Computed values

At the HSE06-D3(BJ)//r²SCAN+rVV10 level, the reaction Hf(NMe2)4 → HfC6H18N3* + C2H6N(H)* (in which the surface's O-H bond parts, with what it took from the surface in brackets; Hf(NMe2)4 = tetrakis(dimethylamido)hafnium) on hydroxylated m-HfO2(-111) (2.3 terminal OH/nm², 2.3 bridging OH/nm²) (supercell area of 1.31 nm²) (remark: r2SCAN+rVV10 missed its lab check on barriers) shows an activation energy from the adsorbed state of 1.10 eV and a transition-state energy relative to the separated reactants of -2.06 eV. According to HSE06, Cr on W's site in 2H-WSe2 [P63/mmc] (remark: this method missed its lab check on levels) has an E_ZPL (hole capture, initial charge -1) of 0.96 eV, a relaxation energy E_rel (hole capture, initial charge -1) of 0.10 eV, a mean energy of the phonons coupled to hole capture by a centre of charge -1 of 19 meV, a lower limit on the Huang–Rhys factor for hole capture by a center of charge -1 of 5.4, a classical energy barrier for hole capture by multiphonon emission at charge -1 of 1.76 eV and a PL peak position for radiative hole capture by the -1 charge state of 0.86 eV. According to r²SCAN+rVV10, HexSH adsorbed on Mo(110), with half a layer of O in threefold hollows (2×1) (coverage 0.89 per nm², intact) (remark: at best metastable, as a reacted form is lower in r2SCAN+rVV10) has a shortest adsorbate–surface S–Mo distance of 2.43 Å, a largest-magnitude change in S-C bond length on adsorption (signed) of 0.013 Å and a largest-magnitude change in S-H bond length on adsorption (signed) of 0.011 Å. At the r²SCAN-D4/SMD//B3LYP-D4 level, the cleavage of the Ge–O bond by aqueous F⁻ in the GeCl(OH)2-OGeH3 cluster model of GeO2 (3 additional explicit waters, etchant concentration 1 mol/L, associative mechanism, alternative to the lowest-energy path located) (remark: this method missed its lab check) shows a ΔG‡(25 °C, largest rise from reactants or any earlier minimum) of 69.6 kJ mol⁻¹. According to ωB97M-V//ωB97X-D3(BJ), gaseous Pt(MeCp)Me (name: methyl(methylcyclopentadienyl)platinum) (remark: a ground state's spin is unsure) has a Pt 5d contribution to the orbital from which the electron is removed in vertical ionisation of 45 %, a C 2p contribution to the orbital from which the electron is removed in vertical ionisation of 43 %, a Pt 6s contribution to the orbital from which the electron is removed in vertical ionisation of 10 % and a root-mean-square (RMS) radius of the orbital from which the electron is removed in vertical ionization of 1.9 Å. At the HSE06//r²SCAN+rVV10 level, initially clean m-ZrO2(-111) after O → 2 F exchange at 5.3 O sites per nm² (cell area 1.33 nm²) shows a ΔE_vac vs. the unmodified surface (referenced to the potential deep in the slab) of 1.98 eV. According to CCSD(T)//PBE0-D3(BJ), the gas-phase reaction Hf(NMe2)3(OMe) → Hf(NMe2)3 + OMe (remark: not checked against measurements) has a bond dissociation enthalpy at 298 K of 512.8 kJ mol⁻¹. At the DD-PBE0 on HSE06 geometries level, Mg incorporated on the Si sublattice complexed with an O vacancy in alpha-quartz O2Si [P3221] (charge +1, spin 1/2, about C1 symmetry, nucleus: Si with 4 O at 1.58 to 1.81 Å, part of the defect, 5.81 Å from the atom with the most spin) (remark: HSE06, which gave the structure, may spread the hole too far; the isotropic part lacks core polarization) shows an isotropic hyperfine interaction with the ²⁹Si nucleus of -0.02 MHz and a ²⁹Si anisotropic HFCC A_aniso (A∥ = A_iso + 2A_aniso) of -0.07 MHz. At the r²SCAN on r²SCAN+rVV10 geometries level, a free-standing SnO2(101) thin film (rutile, P42/mnm, 4 cation layers) (clean slab) (remark: not checked against measurements) shows a surface formation energy (mean of both faces) of 1.72 J/m^2, an excess energy over the rutile-type (P42/mnm) bulk crystal of 728.5 meV per cation and an absolute electrostatic potential energy difference between the vacuum regions on either side of the slab of 0.00 eV. According to transition-state theory on r²SCAN+rVV10, the reaction Hf(OtBu)4 → Hf(OtBu)3* + OtBu* (Hf(OtBu)4 = tetrakis(tert-butoxo)hafnium) at a full inhibitor layer of pyridine (bound by pyridine → pyridine*; 2.5 per nm²) on bare Ru(0001) surface (1.57 nm² supercell, gas pressure 10 Pa) (remark: not checked against measurements; the inhibitors move aside, over an unknown barrier; with estimated vibrations) has a log10 of the prefactor of the reaction from the adsorbed state in s⁻¹ at 250 °C of 11.8 and a log k (base 10, k in s⁻¹) for the surface reaction from the adsorbed state at 250 °C of -5.4. At the rev-vdW-DF2 with spin-orbit coupling level, an 8-layer stack of BN in Ab Bc Ca Ab Bc Ca Ab Bc stacking (sites lettered from the bottom, anions in capitals) (remark: not checked against measurements) shows an average electrostatic potential at the atoms of layer 2 relative to those of layer 1 (layers numbered from the bottom) of 163.1 mV, an average electrostatic potential at the atoms of layer 3 relative to those of layer 2 (layers numbered from the bottom) of 143.4 mV, an average electrostatic potential at the atoms of layer 4 relative to those of layer 3 (layers numbered from the bottom) of 142.4 mV, an average electrostatic potential at the atoms of layer 5 relative to those of layer 4 (layers numbered from the bottom) of 142.2 mV, an average electrostatic potential at the atoms of layer 6 relative to those of layer 5 (layers numbered from the bottom) of 141.9 mV and an average electrostatic potential at the atoms of layer 7 relative to those of layer 6 (layers numbered from the bottom) of 140.0 mV. According to HSE06 on r²SCAN geometries, a Ga atom (bonded to 4 O at 1.83 to 1.88 Å) in melt-quenched amorphous InGaZnO4 (quench rate 3 K/ps) (pristine, quenched model 2) (remark: such values missed their lab check; a learned potential made the glass) has a ⁷¹Ga QCC (C_Q) of 23.6 MHz.